First-principles data

Crystal; System; Method; Remark; Lowest unoccupied level of the slab (after the step, with any gaseous product gone, relative to vacuum) [eV]
(111)-oriented silicon in which every top surface atom carries one H atom; etch step (*Si)SiI3 + H2O(g) → *SiH + SiI3(OH)(g) (H2O breaking the last Si-Si back bond), 1.15 nm² cell; r²SCAN+rVV10; its k-points omit Γ, so the gap may be too wide; -3.62